Ag3 Ca4 Rh1 (R-3m), (10-10) surface, 4.4 Å film by r2SCAN (remark: doubtful) => DOS within ~0.2 eV of EF 0.542 states/eV per atom
Ca2AgGaN (P21/m), (001) surface, 7.4 Å film by vdW-DF-C09 => DOS within ~0.2 eV of EF 0.305 states/eV per atom
Nb2 Pd1 Si2 (P4/mbm), (100) surface, 15.9 Å film by vdW-DF2 => DOS within ~0.2 eV of EF 0.766 states/eV per atom
Cu4 Ni1 Pd1, (110)-oriented film, about 9 Å thick, with Ag for the outermost Cu by HSE06 (remark: doubtful) => DOS within ~0.2 eV of EF 0.280 states/eV per atom
ordered Ba0.5Sr0.25Ca0.25 (F-43m), (110) surface, 9.9 Å film by r²SCAN+SOC (remark: doubtful) => DOS within ~0.2 eV of EF 1.366 states/eV per atom
Co1 Ir1 Sc2 (Fm-3m), (110) surface, 11.1 Å film by LDA => DOS within ~0.2 eV of EF 0.855 states/eV per atom, highest spin magnetic moment among all atomic sites 0.001 μB
Al3 Fe4 Ta1 (P4/mmm), (110) surface, 6.2 Å film by r2SCAN => DOS within ~0.2 eV of EF 0.735 states/eV per atom, spin polarization near the Fermi level -33.27 %, highest spin magnetic moment among all atomic sites 2.772 μB
Sc5Si2Te2 (Cmce), (110) surface, 12.9 Å film by r2SCAN => DOS within ~0.2 eV of EF 0.957 states/eV per atom
Cu8P (I4/mmm) by HSE06 => DOS within ~0.2 eV of EF 0.226 states/eV per atom
Si2 Zr1 (Cmcm), (100) surface, 9.2 Å film by optB86b-vdW => DOS within ~0.2 eV of EF 0.552 states/eV per atom
Nb2 Ru3 Ti1 (P-3m1), (10-10) surface, 7.6 Å film by HSE06 => DOS within ~0.2 eV of EF 0.586 states/eV per atom
Ta2 W3, (001)-oriented film, about 8 Å thick ({100} on the underlying cubic axes), with Mo for the outermost W by HSE06 => DOS within ~0.2 eV of EF 1.205 states/eV per atom
Zr3RuO, (110) film, about 9 Å thick (on the ordered crystal's own axes), with Hf for the outermost Zr by LDA => DOS within ~0.2 eV of EF 0.795 states/eV per atom
YNi4Ga2Al (R-3m) by HSE06 => DOS within ~0.2 eV of EF 0.339 states/eV per atom
Pt5 Rh1 (P4/mmm), (110) surface, 3.9 Å film by HSE06 (remark: doubtful) => DOS within ~0.2 eV of EF 0.860 states/eV per atom
Sc2 Zn2 Zr3 (R3m), (11-20) surface, 9.5 Å film by r2SCAN (remark: doubtful: the average over energy may be far from the value at the Fermi level itself, and can even change the other way) => DOS within ~0.2 eV of EF 0.982 states/eV per atom
Al1 As2 Zr6 (P-62m), (10-10) surface, 19.0 Å film by HSE06 => DOS within ~0.2 eV of EF 0.471 states/eV per atom
Al1 Nb2 Ta1 (P4/mmm), (110) surface, 9.5 Å film by HSE06 => DOS within ~0.2 eV of EF 0.644 states/eV per atom
Ni1 Pd2 Sb6 (P-31m), (10-10) surface, 11.4 Å film by r²SCAN+rVV10 => DOS within ~0.2 eV of EF 0.530 states/eV per atom
Al1 Cu2 Ta1 (P4/mmm) by PBEsol => DOS within ~0.2 eV of EF 0.480 states/eV per atom, avg. Fermi velocity vF 5.993 10⁵ m/s
La2Mo2C3 (C2/m), (010) surface, 5.1 Å film by r2SCAN => DOS within ~0.2 eV of EF 0.582 states/eV per atom
B2 Co2 Gd1, (101)-oriented film, about 10 Å thick, with Ir for the outermost Co by PBEsol => DOS within ~0.2 eV of EF 0.401 states/eV per atom, spin polarization near the Fermi level 7.17 %, highest spin magnetic moment among all atomic sites 6.978 μB
ordered Hf1.5Zr0.5Rh (P4/mmm) by HSE06 => DOS within ~0.2 eV of EF 0.571 states/eV per atom
Sr2PdCuAs2 (P-6m2), (11-20) surface, 4.2 Å film by r2SCAN (remark: doubtful) => DOS within ~0.2 eV of EF 0.719 states/eV per atom
Ir1 Ru5 (P-62m), (10-10) surface, 12.1 Å film by r2SCAN => DOS within ~0.2 eV of EF 1.268 states/eV per atom
Cd1 Co1 Mn1 Si1 (P4mm), (110) surface, 7.8 Å film by PBEsol => DOS within ~0.2 eV of EF 0.676 states/eV per atom, spin polarization near the Fermi level -16.66 %, highest spin magnetic moment among all atomic sites 2.988 μB
Sr2PdCuAs4, (110) film, about 8 Å thick (on the ordered crystal's own axes), with Pt for the outermost Pd by r2SCAN => DOS within ~0.2 eV of EF 0.431 states/eV per atom
Au1 Cu8 (I4/mmm) by PBEsol => DOS within ~0.2 eV of EF 0.296 states/eV per atom, modulus of rigidity (Hill average) 55.47 GPa, E_Hill 150.0 GPa, C11 266.3 GPa, C12 95.95 GPa, C13 148.0 GPa
PdCu2Sn2 (P-6m2), (11-20) surface, 8.8 Å film by PBEsol (remark: doubtful) => DOS within ~0.2 eV of EF 0.471 states/eV per atom
AgCu3In (P-1), (001) surface, 12.1 Å film by N12 => DOS within ~0.2 eV of EF 0.362 states/eV per atom
CaLaInGa (F-43m) by PBEsol => DOS within ~0.2 eV of EF 0.751 states/eV per atom, avg. Fermi velocity vF 4.776 10⁵ m/s
CaMgCu (Pbcm), (100) surface, 5.7 Å film by LDA => DOS within ~0.2 eV of EF 0.740 states/eV per atom